Computed values

*CH<sub>2</sub>OH → *CHOH + *H on TaSi<sub>2</sub>(10-12) (Si-terminated) by harmonic transition-state theory on optB88-vdW//rev-vdW-DF2 (remark: the same calculation in rev-vdW-DF2 missed its lab check on barriers) → log10 of the forward rate constant in s⁻¹ (200 °C) 2.1, log10 of the forward rate constant in s⁻¹ (300 °C) 4.1, log10 of the forward rate constant in s⁻¹ (400 °C) 5.5
the reaction MoO(NH2)* → MoO* + NH2* on Mo/N-terminated β-Mo2N(001) by harmonic transition-state theory on rev-vdW-DF2 (remark: this method missed its lab check on barriers) → log10 of the forward rate constant in s⁻¹ (200 °C) -0.9, log10 of the forward rate constant in s⁻¹ (300 °C) 1.5, log10 of the forward rate constant in s⁻¹ (400 °C) 3.3, log10 of the backward rate constant in s⁻¹ (300 °C, per site at unit coverages) 11.6
the reaction TiI2* + H* → TiI* + HI* on N/Ti-terminated TiN(100) by harmonic transition-state theory on r2SCAN+rVV10//rev-vdW-DF2 (remark: the same calculation in rev-vdW-DF2 missed its lab check on barriers; the saddle is mainly another motion than the bond's breaking) → log10 of the forward rate constant in s⁻¹ (200 °C, per site at unit coverages) -15.7, log10 of the forward rate constant in s⁻¹ (300 °C, per site at unit coverages) -10.6, log10 of the forward rate constant in s⁻¹ (400 °C, per site at unit coverages) -7.0, log10 of the backward rate constant in s⁻¹ (300 °C, per site at unit coverages) 11.4
the reaction cyclo[CH2CH2CHCHCH]* → CpH* + H* on Al/Sc-terminated Al3Sc(111) by harmonic transition-state theory on r2SCAN+rVV10//rev-vdW-DF2 (remark: the same calculation in rev-vdW-DF2 missed its lab check on barriers) → log10 of the forward rate constant in s⁻¹ (200 °C) 9.8, log10 of the forward rate constant in s⁻¹ (300 °C) 10.3, log10 of the forward rate constant in s⁻¹ (400 °C) 10.6, log10 of the backward rate constant in s⁻¹ (300 °C, per site at unit coverages) 7.6
elementary step *SiF → *F + *Si on the Si-terminated tetragonal MoSi<sub>2</sub>(112) surface by harmonic transition-state theory on r2SCAN+rVV10//rev-vdW-DF2 (remark: the same calculation in rev-vdW-DF2 missed its lab check on barriers; the surface itself rearranges) → log10 of the forward rate constant in s⁻¹ (200 °C) 3.6, log10 of the forward rate constant in s⁻¹ (300 °C) 5.3, log10 of the forward rate constant in s⁻¹ (400 °C) 6.4, log10 of the backward rate constant in s⁻¹ (300 °C, per site at unit coverages) -0.2
SiH<sub>2</sub>N(CH<sub>3</sub>)<sub>2</sub>* → N(CH<sub>3</sub>)<sub>2</sub>* + SiH<sub>2</sub>* on the Si-terminated TiSi(210) surface (b < c < a) by harmonic transition-state theory on optB88-vdW//rev-vdW-DF2 (remark: the same calculation in rev-vdW-DF2 missed its lab check on barriers) → log10 of the forward rate constant in s⁻¹ (200 °C) 5.6, log10 of the forward rate constant in s⁻¹ (300 °C) 7.0, log10 of the forward rate constant in s⁻¹ (400 °C) 8.0, log10 of the backward rate constant in s⁻¹ (300 °C, per site at unit coverages) 10.3
CH<sub>3</sub>CH<sub>2</sub>CH<sub>2</sub>CH* → CH<sub>3</sub>CH<sub>2</sub>CH<sub>2</sub>C* + H* on Mo(110) by harmonic transition-state theory on optB88-vdW//rev-vdW-DF2 (remark: the same calculation in rev-vdW-DF2 missed its lab check on barriers) → log10 of the forward rate constant in s⁻¹ (200 °C) 11.2, log10 of the forward rate constant in s⁻¹ (300 °C) 11.7, log10 of the forward rate constant in s⁻¹ (400 °C) 12.0, log10 of the backward rate constant in s⁻¹ (300 °C, per site at unit coverages) 4.7
the reaction BHF* → BF* + H* on Pt(111) by harmonic transition-state theory on RPBE//rev-vdW-DF2 (remark: the saddle is mainly another motion than the bond's breaking) → log10 of the forward rate constant in s⁻¹ (200 °C) 11.3, log10 of the forward rate constant in s⁻¹ (300 °C) 11.5, log10 of the forward rate constant in s⁻¹ (400 °C) 11.6, log10 of the backward rate constant in s⁻¹ (300 °C, per site at unit coverages) 0.4
dissociation of adsorbed SiBrCl<sub>2</sub> into SiBrCl* and Cl* on Si-terminated t-WSi<sub>2</sub>(112) (tetragonal) by harmonic transition-state theory on rev-vdW-DF2 (remark: this method missed its lab check on barriers) → log10 of the forward rate constant in s⁻¹ (200 °C) 10.7, log10 of the forward rate constant in s⁻¹ (300 °C) 11.0, log10 of the forward rate constant in s⁻¹ (400 °C) 11.2, log10 of the backward rate constant in s⁻¹ (300 °C, per site at unit coverages) 7.1
cyclo[C(C)CCCCHCH]_ad → CC(C)CHCHCC_ad on the (10-15) surface of Ru by harmonic transition-state theory on RPBE//rev-vdW-DF2 → log10 of the forward rate constant in s⁻¹ (200 °C) 6.2, log10 of the forward rate constant in s⁻¹ (300 °C) 7.5, log10 of the forward rate constant in s⁻¹ (400 °C) 8.4, log10 of the backward rate constant in s⁻¹ (300 °C) -0.8
CH<sub>2</sub>CCH<sub>2</sub>* → CH<sub>2</sub>CCH* + H* on Ir(111) by harmonic transition-state theory on optB88-vdW//rev-vdW-DF2 (remark: the same calculation in rev-vdW-DF2 missed its lab check on barriers) → log10 of the forward rate constant in s⁻¹ (200 °C) 8.6, log10 of the forward rate constant in s⁻¹ (300 °C) 9.3, log10 of the forward rate constant in s⁻¹ (400 °C) 9.8, log10 of the backward rate constant in s⁻¹ (300 °C, per site at unit coverages) 7.5, log10 of the reaction probability per collision from the gas (300 °C) 0.0
surface reaction Al(N(CH<sub>3</sub>)<sub>2</sub>)3I(ads) → Al(N(CH<sub>3</sub>)<sub>2</sub>)2I(ads) + N(CH<sub>3</sub>)<sub>2</sub>(ads) on aluminum-terminated Al<sub>3</sub>Ta(110) by harmonic transition-state theory on rev-vdW-DF2 (remark: this method missed its lab check on barriers; the barrier may be too low, as DFT didn't follow the whole path) → log10 of the forward rate constant in s⁻¹ (200 °C) 10.5, log10 of the forward rate constant in s⁻¹ (300 °C) 10.9, log10 of the forward rate constant in s⁻¹ (400 °C) 11.1, log10 of the backward rate constant in s⁻¹ (300 °C, per site at unit coverages) 0.3